formula  space group  theory  remark  net magnetization [Bohr magnetons per atom]
matlockite-type calcium fluorochloride  -  DFT (r2SCAN)  -  0.0
BiLa₂LiO₆  P2₁/c, No. 14  DFT-PBE  -  0.0
YCuSn  F-43m  DFT-PBE  -  0.0
Co₃La₂Te  R3̄m, No. 166  DFT (r2SCAN)  -  0.0
CrO₆W₂  Cm, No. 8  r2SCAN+U  -  0.7
Ca₂NbO₆Y  P2₁, No. 4  r2SCANh  -  0.0
F₆NiPd₂  P312, No. 149  r2SCAN+U  -  0.2
CuPZn  F4̄3m, No. 216  DFT (r2SCAN)  -  0.0
Zr5Bi3O  P63/mcm  DFT-PBEsol  -  0.0
HNaO₄Sc₂  P2₁/m, No. 11  DFT (r2SCAN)  -  0.0
Cu₃Ni₄O₇  R3, No. 146  DFT (r2SCAN)  -  0.0
γ-iron orthosilicate  -  hybrid DFT (HSE06)  -  0.0
Al₂CoMn  P4/mmm, No. 123  DFT (r2SCAN)  -  0.6
B₃CNb₃  Cmcm, No. 63  DFT (r2SCAN)  -  0.0
CsLu₂O₄Rb  P2/c, No. 13  hybrid DFT (HSE06)  -  0.0
RhIrO4  I41md  DFT (r2SCAN)  the magnetic order is undecided  0.0
Th2Mn3C2As2  I4/mmm  DFT (r2SCAN)  -  0.0
Cs4SrMnSe4  I222  DFT-PBE  -  0.0
BBe₃N₃  P6₃/m, No. 176  DFT (r2SCAN)  -  0.0
Co₃Na₄O₈  P1, No. 1  DFT (r2SCAN)  the magnetic order is undecided  0.0
FeCl₄ (iron tetrachloride)  P2/m, No. 10  r2SCAN+rVV10  -  0.0
CaNO₄Sc  Cmm2, No. 35  hybrid DFT (HSE06)  -  0.0
C₄Gd  P2₁/c, No. 14  DFT (r2SCAN)  -  0.0
CaCs₂F₆Mg  P6₃/mmc, No. 194  r2SCAN0  -  0.0